{"compound": "first transition state in the aqueous cleavage of the Al-O bond of Al(OH)2(H2O)-OSi(OH)3 (a cluster model of a silicate of Al) by H2PO4⁻", "system": "3 further explicit waters, etchant at 1 mol/L, a path on which the metal first binds the new group; at this point: Al-O forms and H transfer", "method": "B3LYP-D4/C-PCM", "Al–O_LG distance (LG: leaving group) [Å]": 1.737, "imag. freq. (abs. value) [cm-1]": 79, "bond-forming Al–O distance [Å]": 2.739, "forming bond–leaving group bond angle [degrees]": 81}
{"compound": "protolytic ligand substitution of AlCl3(g) with CH3CH(CH3)OH(g) that produces Al(CH3CH(CH3)O)Cl2(g) and releases HCl(g)", "method": "ωB97X-D3(BJ)", "newly formed Al–O bond distance in product 1 [Å]": 1.67, "Mayer bond order of the first product's new aluminum–oxygen bond": 1.27, "Hirshfeld atomic charge of aluminum in product 1 [e]": 0.59, "H-Cl bond length in the second product (bond formed by the reaction) [Å]": 1.28, "H–Cl Mayer bond order in the second product (new bond)": 0.99}
{"compound": "gas-phase reaction Al(CH3CH(CH3)O)(CH3)2 + SiF(OH)(OSiH3)2 → Al(OSiF(OSiH3)2)(CH3)2 + CH3CH(CH3)OH", "system": "second reactant: a molecular model of a silanol beside a fluoride; surface modeled: silica", "method": "ωB97X-D3(BJ)", "reacting Al-O bond length in reactant 1 [Å]": 1.70, "Mayer bond order (MBO) of the reactive Al–O bond in the first reactant": 1.14, "Al partial charge in the first reactant (Hirshfeld scheme) [e]": 0.61, "length of the reacting H–O bond in the second reactant [Å]": 0.96, "Mayer bond order in reactant 2 of the H–O bond involved in the reaction": 0.93}
{"compound": "second intermediate in the aqueous cleavage of the Al-O bond of Al(OH)2(H2O)-OAl(OH)2(H2O) (a cluster model of Al2O3) by oxalic acid", "system": "3 further explicit waters, etchant at 1 mol/L, a path on which the metal first binds the new group; at this point: with the bond whole and a new group other than water on the metal", "method": "B3LYP-D4/C-PCM", "Al–O_LG distance (LG: leaving group) [Å]": 1.857}
{"compound": "the transition state of the gas-phase ligand exchange Ir(acac)(cod) + AlH3 → IrH(cod) + AlH2(acac)", "system": "singlet path, step 2 of 2; acac: acetylacetonate, cod: 1,5-cyclooctadiene", "method": "ωB97X-D3(BJ)", "aluminum–oxygen distance for the bond that the reaction forms [Å]": 1.76, "bond order (Mayer) of the Al–O bond formed on going from reactants to products": 0.96}
{"compound": "reactant complex of the gas-phase ligand exchange Pt(acac)2 + AlH3 → PtH(acac) + AlH2(acac)", "system": "singlet; acac: acetylacetonate", "method": "ωB97X-D3(BJ)", "aluminum–oxygen distance for the bond that the reaction forms [Å]": 2.00, "bond order (Mayer) of the Al–O bond formed on going from reactants to products": 0.40}
{"compound": "reactant complex of the gas-phase reaction Al(CH3CH(CH3)O)(CH3)2 + Si(CH3)(OSiH3)3 → Al(CH3)3 + Si(OSiH3)3(OCH(CH3)2)", "system": "singlet; second reactant: a molecular model of a methyl; surface modeled: a low-k organosilicate", "method": "ωB97X-D3(BJ)", "r_Al–O (bond cleaved in the reaction) [Å]": 1.82, "Mayer bond order of the reaction's scissile Al–O bond": 0.66, "r_Si–C (bond cleaved in the reaction) [Å]": 1.86, "Mayer bond order of the reaction's scissile Si–C bond": 1.20, "aluminum–carbon distance for the bond that the reaction forms [Å]": 3.91, "bond order (Mayer) of the Al–C bond formed on going from reactants to products": 0.00}
{"compound": "aqueous [Al(H2O)5-OH2]³⁺", "system": "reactant, before attack at the bond written as a dash", "method": "B3LYP-D4/C-PCM", "remark": "continuum solvation is poor at so high a charge", "Al–O_LG distance (LG: leaving group) [Å]": 1.903}
{"compound": "transition state in the aqueous cleavage of the Al-O bond of [Al(OH)3-OSi(OH)3]⁻ (a cluster model of a silicate of Al) by water", "system": "3 further explicit waters, in pure water, hydrolysis; at this point: Al-O breaks and 2 H transfers", "method": "B3LYP-D4/C-PCM", "Al–O_LG distance (LG: leaving group) [Å]": 2.024, "imag. freq. (abs. value) [cm-1]": 1225}
{"compound": "saddle point for the gas-phase Si(OCH3)4 + AlH3 → SiH(OCH3)3 + AlH2(CH3O) ligand-exchange reaction", "system": "singlet-state reaction", "method": "ωB97X-D3(BJ)", "r(Al–O) for the bond being formed [Å]": 1.74, "BO_Mayer(Al–O) of the forming bond": 0.90}
{"compound": "gaseous Al(CH3O)I2", "method": "PBE0-D3(BJ)", "Al–O distance, centre to ligand [Å]": 1.669, "shortest Al-I coordination bond length, central Al to ligand I [Å]": 2.445, "d_max(Al-I), central Al to ligand I [Å]": 2.459, "intrinsic atomic orbital charge of the central Al atom [e]": 0.84, "Q_Bader(Al), central atom [e]": 2.30}
{"compound": "gaseous Al(OH2)⁺", "system": "singlet, cation of: aquaaluminium", "method": "ωB97X-D3(BJ)", "d(Al–O) [Å]": 2.067}